First-principles data

crystal, symmetry, case, method, remark, E_vac − E_F [eV]
ScMnGe(10-10) surface, P-62m, 16.9-Å-thick slab, HSE06, doubtful, 3.26
YWC2(110) surface, Pnma, 7.2-Å-thick slab, mTASK, -, 3.23
Mg4Ag5Bi, P4/mmm, "(110) surface, 4.8 Å film", LDA, -, 3.78
BaSr3Zn2(110) surface, C2/m, 12.8-Å-thick slab, HSEsol, -, 2.58